Formula; Space group; Functional; Mean hole mass [mₑ]
WMo3Te6Se2; #187; r²SCAN+D4, averaged at 300 K; 1.21